Compound & System & Functional & Remark & Result \\
\hline
the gas-phase oxidative addition IrCl(CO)3 + SiH4 → IrH(SiH3)Cl(CO)3 & - & PBE0-D3(BJ)//ωB97X-D3(BJ) & the same calculation in ωB97M-V missed its lab check on transition metals' reaction enthalpies & H(products) − H(reactants) at 298 K -55.1 kJ mol⁻¹ \\
exchange reaction IrCl3(g) + Al(CH3)3(g) → Ir(CH3)Cl2(g) + Al(CH3)2Cl(g) & - & PBE0-D3(BJ)//ωB97X-D3(BJ) & not checked against measurements; strong spin-orbit coupling is left out & H(products) − H(reactants) at 298 K -162.0 kJ mol⁻¹ \\
gas-phase oxidative-addition pathway from Ru(CH$_{2}$CHCHCH$_{2}$)(CO)$_{2}$ + HCl to RuH(CH$_{2}$CHCHCH$_{2}$)Cl(CO)$_{2}$ & - & r2SCAN-D4//ωB97X-D3(BJ) & the same calculation in ωB97M-V missed its lab check on transition metals' reaction enthalpies; a species has a lower, rearranged form; the path may end in a higher isomer of the product & H(products) − H(reactants) at 298 K -97.9 kJ mol⁻¹ \\
gas-phase reaction Ti(CH3)Cl3 → TiCl3 + CH3 & - & ωB97M(2)//PBE0-D3(BJ) & - & 298 K enthalpy of reaction 224.2 kJ mol⁻¹ \\
the gas-phase reaction La(NEt2)3 + NH3 → La(NH2)(NEt2)2 + HNEt2 & - & CCSD(T)//PBE0-D3(BJ) & not checked against measurements & molar enthalpy of reaction, Δ_rH_m, at 298 K 8.2 kJ mol⁻¹ \\
gas-phase reaction Zn(OiPr)2 + HF → ZnF(OiPr) + iPrOH & - & ωB97M(2)//PBE0-D3(BJ) & not checked against measurements & molar enthalpy of reaction, Δ_rH_m, at 298 K -26.3 kJ mol⁻¹ \\
the gas-phase reaction B(vinyl)3 → BH(vinyl)2 + C2H2 & - & r2SCAN-D4//PBE0-D3(BJ) & not checked against measurements & molar enthalpy of reaction, Δ_rH_m, at 298 K 202.1 kJ mol⁻¹ \\
gas-phase ligand exchange Rh(hfac)(CO)2 + AlH3 → RhH(CO)2 + AlH2(hfac) & hfac: hexafluoroacetylacetonate & r2SCAN-D4//ωB97X-D3(BJ) & not checked against measurements & H(products) − H(reactants) at 298 K -76.3 kJ mol⁻¹ \\
gas-phase reaction BiH2(OiPr) → BiH3 + Me2CO & - & r2SCAN-D4//PBE0-D3(BJ) & not checked against measurements & molar enthalpy of reaction, Δ_rH_m, at 298 K 42.1 kJ mol⁻¹ \\
the gas-phase oxidative addition Ir(CH2CHCH2)(CO)2 + Si2H6 → Ir(CH2CHCH2)(SiH3)2(CO)2 & - & PBE0-D3(BJ)//ωB97X-D3(BJ) & the same calculation in ωB97M-V missed its lab check on transition metals' reaction enthalpies & H(products) − H(reactants) at 298 K -113.9 kJ mol⁻¹ \\
conversion of CuI(g) and SiH$_{3}$(g) into Cu(g) and SiH$_{3}$I(g) via abstraction & - & PW6B95-D3(BJ)//ωB97X-D3(BJ) & the same calculation in ωB97M-V missed its lab check on transition metals' reaction enthalpies & H(products) − H(reactants) at 298 K -42.6 kJ mol⁻¹ \\
gas-phase reaction HfF4 → HfF3 + F & - & rev-vdW-DF2//PBE0-D3(BJ) & not checked against measurements & 298 K enthalpy of reaction 676.9 kJ mol⁻¹ \\